{"formula": "orthorhombic BaY2S4", "sg": "Cmcm", "xc": "r2SCAN+rVV10", "stiffness coefficient c44 [GPa]": 32.9, "stiffness coefficient c55 [GPa]": 32.4, "stiffness coefficient c66 [GPa]": 49.1}
{"formula": "orthorhombic Sr2Zn3Ge", "sg": "Pmm2", "xc": "r²SCAN", "stiffness coefficient c11 [GPa]": 102, "stiffness coefficient c12 [GPa]": 20.8, "stiffness coefficient c13 [GPa]": 29.1, "stiffness coefficient c22 [GPa]": 64.9, "stiffness coefficient c23 [GPa]": 25.5, "stiffness coefficient c33 [GPa]": 94.9}
{"formula": "tetragonal VFe2Al5", "sg": "I4/mmm", "xc": "r²SCAN", "stiffness coefficient c11 [GPa]": 214, "stiffness coefficient c12 [GPa]": 111, "stiffness coefficient c13 [GPa]": 93.6, "stiffness coefficient c33 [GPa]": 185, "stiffness coefficient c44 [GPa]": 106, "stiffness coefficient c66 [GPa]": 143}
{"formula": "YMnRuC2", "sg": "I-4m2", "xc": "r²SCAN", "stiffness coefficient c11 [GPa]": 288, "stiffness coefficient c12 [GPa]": 125, "stiffness coefficient c13 [GPa]": 94.4, "stiffness coefficient c33 [GPa]": 226, "stiffness coefficient c44 [GPa]": 17.7, "stiffness coefficient c66 [GPa]": 146}